Computed values

Crystal	Space group	Theory	V/N [Å^3/atom]
tetragonal ordered Zr<sub>2</sub>Ni<sub>2</sub>Al<sub>0.5</sub>Ga<sub>0.5</sub>Sb	#82	PET-OMat-S (machine-learned potential)	18